| formula | space group | functional | result |
|---|---|---|---|
| perovskite strontium tantalum oxynitride | I4/mcm | r2SCAN meta-GGA | mean electronic permittivity 7.28 |
| GST-124 | R3m | r2SCAN+rVV10 and r2SCAN | mean electronic permittivity 39.53 |
| Ba4B11O20F | Cmc21 | r2SCAN meta-GGA | mean electronic permittivity 2.68 |
| CsErCdTe3 | Cmcm | r2SCAN meta-GGA | mean electronic permittivity 6.10; mean static permittivity 11.7; mean polar phonon 16 meV; mean phonon 11 meV |
| silver tetrathioarsenate | P-43n | r2SCAN meta-GGA | mean electronic permittivity 7.44 |
| MgHgTe2 | R3m | r2SCAN+rVV10 and r2SCAN | mean electronic permittivity 8.44 |
| CuScTe2 | R3m | r2SCAN+rVV10 and r2SCAN | mean electronic permittivity 12.84 |
| bismuth oxytelluride | I4/mmm | r2SCAN meta-GGA | mean electronic permittivity 13.36 |